Computed values

## Ba<sub>2</sub>HfTiO<sub>6</sub> [P4mm]
HSE06 results
remark: without LO-TO splitting
ω<sub>max</sub>(Γ): 775 cm⁻¹

## chalcopyrite CdSiAs<sub>2</sub> [I-42d]
r²SCAN results
remark: without LO-TO splitting
ω<sub>max</sub>(Γ): 386 cm⁻¹

## Li3SbSe4 [Pmn21]
r²SCANh results
remark: without LO-TO splitting
ω<sub>max</sub>(Γ): 370 cm⁻¹

## Sr6Nb2O11 [P1]
HSE06 results
remark: without LO-TO splitting
ω<sub>max</sub>(Γ): 796 cm⁻¹